We ran LDA on neutral Te on the Cd site in cubic cadmium(II) telluride (32-atom cell, Cd-rich growth conditions) and found that its energy of formation is 3.0 eV.
When a neutral Al vacancy in ThAl3 (P63/mmc) (24-atom cell, Th-rich) is calculated with PBEsol, the energy of formation is 1.0 eV.
When BN (cubic, F-43m) is measured, the electron affinity is -0.3 eV. We ran rSCAN on an ultrathin sheet of orthorhombic boron nitride (Fmm2, orthorhombic) (2L) and found that its conduction band minimum below the vacuum level is 1.4 eV.
When FeCoSi4 (R-3m) is calculated with SevenNet-l3i5 (machine-learned potential) (remark: without LO-TO splitting), the highest optical phonon frequency at Γ is 357 cm-1.